Compound  Space group  Theory  Remark  ω_max(Γ) [cm-1]
SrCdO2  R-3m  DFT-LDA  without LO-TO splitting  443